Simulation summary

Compound; Case; Functional; Remark; ε(+1/0) − E_VBM, a-InGaZnO4 [eV]
V_O plus 2 N replacing 2 neighboring O, near the a-SiO2/a-InGaZnO4 heterointerface; depth in a-InGaZnO4 = 0.8 Å, relative to interface 1; HISS; "one site in one model; a metastable level in HSE06; includes a wider rearrangement of the stack; the same calculation in HSE06 missed its lab check"; 1.73